formula	space group	system	method	V/N [Å³ per atom]
tetragonal RuAl<sub>2</sub>	I4/mmm	-2% uniaxial strain along [110]	AM05	13.5